DFT results

1. single gas-phase pair of neutral K and As atoms, lowest state found, impact parameter b = 0, vs. Ecm: scalar-relativistic r2SCAN (remark: not checked against measurements) distance of closest approach (at 1 eV) 2.172 Å, distance of closest approach (at 3 eV) 1.938 Å, distance of closest approach (at 10 eV) 1.598 Å, distance of closest approach (at 30 eV) 1.318 Å, distance of closest approach (at 100 eV) 1.028 Å, distance of closest approach (at 300 eV) 0.760 Å
2. an isolated pair of neutral Ar and Bi atoms, lowest electronic state found, head-on collision, by centre-of-mass energy: scalar-relativistic CCSD(T) (remark: not checked against measurements; lacks spin-orbit coupling, which matters here) distance of closest approach (at 1 eV) 2.706 Å, distance of closest approach (at 3 eV) 2.258 Å, distance of closest approach (at 10 eV) 1.831 Å, distance of closest approach (at 30 eV) 1.513 Å, distance of closest approach (at 100 eV) 1.178 Å
3. single gas-phase pair of neutral Ge and Mo atoms, lowest state found, impact parameter b = 0, vs. Ecm: scalar-relativistic MP2 (remark: not checked against measurements) distance of closest approach (at 1 eV) 1.854 Å, distance of closest approach (at 3 eV) 1.761 Å, distance of closest approach (at 10 eV) 1.578 Å, distance of closest approach (at 30 eV) 1.362 Å, distance of closest approach (at 100 eV) 1.091 Å, distance of closest approach (at 300 eV) 0.845 Å
4. single gas-phase pair of neutral Rh and Ag atoms, lowest state found, impact parameter b = 0, vs. Ecm: scalar-relativistic LDA (remark: not checked against measurements) distance of closest approach (at 1 eV) 1.899 Å, distance of closest approach (at 3 eV) 1.811 Å, distance of closest approach (at 10 eV) 1.636 Å, distance of closest approach (at 30 eV) 1.427 Å, distance of closest approach (at 100 eV) 1.168 Å, distance of closest approach (at 300 eV) 0.926 Å
5. single gas-phase pair of neutral Ir and Pt atoms, lowest state found, impact parameter b = 0, vs. Ecm: scalar-relativistic LDA (remark: not checked against measurements; lacks spin-orbit coupling, which matters here) distance of closest approach (at 1 eV) 1.768 Å, distance of closest approach (at 3 eV) 1.723 Å, distance of closest approach (at 10 eV) 1.618 Å, distance of closest approach (at 30 eV) 1.455 Å, distance of closest approach (at 100 eV) 1.229 Å, distance of closest approach (at 300 eV) 1.009 Å
6. an isolated pair of neutral Ta and Os atoms, lowest electronic state found, head-on collision, by centre-of-mass energy: scalar-relativistic r2SCAN (remark: not checked against measurements) distance of closest approach (at 300 eV) 0.979 Å, distance of closest approach (at 1000 eV) 0.758 Å, distance of closest approach (at 3000 eV) 0.578 Å
7. single gas-phase pair of neutral O and Zr atoms, lowest state found, impact parameter b = 0, vs. Ecm: scalar-relativistic CCSD(T) (remark: not checked against measurements) distance of closest approach (at 1 eV) 1.288 Å, distance of closest approach (at 3 eV) 1.255 Å, distance of closest approach (at 10 eV) 1.171 Å, distance of closest approach (at 30 eV) 1.031 Å, distance of closest approach (at 100 eV) 0.835 Å, distance of closest approach (at 1000 eV) 0.4328 Å
8. single gas-phase pair of neutral Br and Pd atoms, lowest state found, impact parameter b = 0, vs. Ecm: scalar-relativistic MP2 (remark: not checked against measurements) distance of closest approach (at 1000 eV) 0.649 Å
9. single gas-phase pair of neutral Li and In atoms, lowest state found, impact parameter b = 0, vs. Ecm: scalar-relativistic MP2 (remark: not checked against measurements) distance of closest approach (at 1000 eV) 0.3301 Å, distance of closest approach (at 3000 eV) 0.1976 Å
10. single gas-phase pair of neutral Na and Nb atoms, lowest state found, impact parameter b = 0, vs. Ecm: scalar-relativistic r2SCAN (remark: not checked against measurements) distance of closest approach (at 1000 eV) 0.4866 Å, distance of closest approach (at 3000 eV) 0.3177 Å
11. single gas-phase pair of neutral Mg and Cr atoms, lowest state found, impact parameter b = 0, vs. Ecm: scalar-relativistic ωB97M-V (remark: not checked against measurements) distance of closest approach (at 1000 eV) 0.4224 Å, distance of closest approach (at 3000 eV) 0.2727 Å
12. single gas-phase pair of neutral He and Nb atoms, lowest state found, impact parameter b = 0, vs. Ecm: scalar-relativistic PBE0 (remark: not checked against measurements) distance of closest approach (at 1000 eV) 0.2592 Å, distance of closest approach (at 3000 eV) 0.1461 Å
13. single gas-phase pair of neutral K and Re atoms, lowest state found, impact parameter b = 0, vs. Ecm: scalar-relativistic CCSD(T) (remark: not checked against measurements) distance of closest approach (at 300 eV) 0.843 Å, distance of closest approach (at 1000 eV) 0.609 Å
14. single gas-phase pair of neutral Sc and La atoms, lowest state found, impact parameter b = 0, vs. Ecm: scalar-relativistic ωB97M-V (remark: not checked against measurements) distance of closest approach (at 1 eV) 2.008 Å, distance of closest approach (at 3 eV) 1.891 Å, distance of closest approach (at 10 eV) 1.687 Å, distance of closest approach (at 30 eV) 1.430 Å, distance of closest approach (at 100 eV) 1.128 Å, distance of closest approach (at 300 eV) 0.864 Å
15. single gas-phase pair of neutral Ba and Re atoms, lowest state found, impact parameter b = 0, vs. Ecm: scalar-relativistic Hartree-Fock (remark: not checked against measurements; lacks spin-orbit coupling, which matters here) distance of closest approach (at 3 eV) 2.300 Å, distance of closest approach (at 10 eV) 1.865 Å, distance of closest approach (at 30 eV) 1.578 Å, distance of closest approach (at 100 eV) 1.283 Å
16. single gas-phase pair of neutral As and Te atoms, lowest state found, impact parameter b = 0, vs. Ecm: scalar-relativistic CCSD(T) (remark: not checked against measurements) distance of closest approach (at 1 eV) 1.896 Å, distance of closest approach (at 3 eV) 1.822 Å, distance of closest approach (at 10 eV) 1.660 Å, distance of closest approach (at 30 eV) 1.442 Å, distance of closest approach (at 100 eV) 1.155 Å, distance of closest approach (at 300 eV) 0.909 Å
17. single gas-phase pair of neutral Kr and Cd atoms, lowest state found, impact parameter b = 0, vs. Ecm: scalar-relativistic LDA (remark: not checked against measurements) distance of closest approach (at 1 eV) 2.431 Å, distance of closest approach (at 3 eV) 2.113 Å, distance of closest approach (at 10 eV) 1.767 Å, distance of closest approach (at 30 eV) 1.468 Å, distance of closest approach (at 100 eV) 1.160 Å, distance of closest approach (at 300 eV) 0.915 Å
18. single gas-phase pair of neutral P and Se atoms, lowest state found, impact parameter b = 0, vs. Ecm: scalar-relativistic ωB97M-V (remark: not checked against measurements) distance of closest approach (at 1000 eV) 0.506 Å, distance of closest approach (at 3000 eV) 0.3322 Å
19. single gas-phase pair of neutral S and Cd atoms, lowest state found, impact parameter b = 0, vs. Ecm: scalar-relativistic r2SCAN (remark: not checked against measurements) distance of closest approach (at 1 eV) 1.827 Å, distance of closest approach (at 3 eV) 1.720 Å, distance of closest approach (at 10 eV) 1.531 Å, distance of closest approach (at 30 eV) 1.299 Å, distance of closest approach (at 100 eV) 1.023 Å, distance of closest approach (at 300 eV) 0.798 Å
20. an isolated pair of neutral He and S atoms, lowest electronic state found, head-on collision, by centre-of-mass energy: scalar-relativistic CCSD(T) (remark: not checked against measurements) distance of closest approach (at 1 eV) 1.847 Å, distance of closest approach (at 3 eV) 1.215 Å, distance of closest approach (at 10 eV) 0.930 Å, distance of closest approach (at 30 eV) 0.730 Å, distance of closest approach (at 100 eV) 0.523 Å, distance of closest approach (at 300 eV) 0.3395 Å
21. single gas-phase pair of neutral S and Sn atoms, lowest state found, impact parameter b = 0, vs. Ecm: scalar-relativistic CCSD(T) (remark: not checked against measurements) distance of closest approach (at 1 eV) 1.713 Å, distance of closest approach (at 3 eV) 1.660 Å, distance of closest approach (at 10 eV) 1.533 Å, distance of closest approach (at 30 eV) 1.335 Å, distance of closest approach (at 100 eV) 1.052 Å, distance of closest approach (at 300 eV) 0.808 Å
22. single gas-phase pair of neutral H and Si atoms, lowest state found, impact parameter b = 0, vs. Ecm: scalar-relativistic ωB97M-V (remark: not checked against measurements) distance of closest approach (at 1000 eV) 0.1094 Å
23. single gas-phase pair of neutral Cl and Pt atoms, lowest state found, impact parameter b = 0, vs. Ecm: scalar-relativistic CCSD(T) (remark: not checked against measurements; lacks spin-orbit coupling, which matters here) distance of closest approach (at 1 eV) 1.687 Å, distance of closest approach (at 3 eV) 1.626 Å, distance of closest approach (at 10 eV) 1.490 Å, distance of closest approach (at 30 eV) 1.302 Å, distance of closest approach (at 100 eV) 1.059 Å
24. single gas-phase pair of neutral Si and Re atoms, lowest state found, impact parameter b = 0, vs. Ecm: scalar-relativistic PBE0 (remark: not checked against measurements) distance of closest approach (at 300 eV) 0.798 Å, distance of closest approach (at 1000 eV) 0.565 Å, distance of closest approach (at 3000 eV) 0.3955 Å
25. single gas-phase pair of neutral V and Ru atoms, lowest state found, impact parameter b = 0, vs. Ecm: scalar-relativistic PBE0 (remark: not checked against measurements) distance of closest approach (at 1000 eV) 0.591 Å, distance of closest approach (at 3000 eV) 0.4086 Å
26. single gas-phase pair of neutral Se and Mo atoms, lowest state found, impact parameter b = 0, vs. Ecm: scalar-relativistic PBE0 (remark: not checked against measurements) distance of closest approach (at 1000 eV) 0.626 Å, distance of closest approach (at 3000 eV) 0.4514 Å
27. single gas-phase pair of neutral B and Lu atoms, lowest state found, impact parameter b = 0, vs. Ecm: scalar-relativistic CCSD(T) (remark: not checked against measurements) distance of closest approach (at 1000 eV) 0.4101 Å, distance of closest approach (at 3000 eV) 0.2672 Å
28. an isolated pair of neutral Si and Zn atoms, lowest electronic state found, head-on collision, by centre-of-mass energy: scalar-relativistic MP2 (remark: not checked against measurements) distance of closest approach (at 1000 eV) 0.4666 Å, distance of closest approach (at 3000 eV) 0.3116 Å
29. an isolated pair of neutral Tc and Cs atoms, lowest electronic state found, head-on collision, by centre-of-mass energy: scalar-relativistic CCSD(T) (remark: not checked against measurements) distance of closest approach (at 1 eV) 2.341 Å, distance of closest approach (at 3 eV) 2.042 Å, distance of closest approach (at 10 eV) 1.782 Å, distance of closest approach (at 30 eV) 1.535 Å, distance of closest approach (at 100 eV) 1.245 Å, distance of closest approach (at 300 eV) 0.981 Å
30. single gas-phase pair of neutral Be and Ne atoms, lowest state found, impact parameter b = 0, vs. Ecm: scalar-relativistic Hartree-Fock (remark: not checked against measurements) distance of closest approach (at 1 eV) 1.891 Å, distance of closest approach (at 3 eV) 1.296 Å, distance of closest approach (at 10 eV) 0.988 Å, distance of closest approach (at 30 eV) 0.779 Å, distance of closest approach (at 100 eV) 0.567 Å, distance of closest approach (at 300 eV) 0.3634 Å
31. single gas-phase pair of neutral Se and W atoms, lowest state found, impact parameter b = 0, vs. Ecm: scalar-relativistic LDA (remark: not checked against measurements; lacks spin-orbit coupling, which matters here) distance of closest approach (at 1 eV) 1.711 Å, distance of closest approach (at 3 eV) 1.667 Å, distance of closest approach (at 10 eV) 1.558 Å, distance of closest approach (at 30 eV) 1.388 Å, distance of closest approach (at 100 eV) 1.141 Å, distance of closest approach (at 300 eV) 0.904 Å
32. single gas-phase pair of neutral Be and Fe atoms, lowest state found, impact parameter b = 0, vs. Ecm: scalar-relativistic LDA (remark: not checked against measurements) distance of closest approach (at 1000 eV) 0.2879 Å, distance of closest approach (at 3000 eV) 0.1727 Å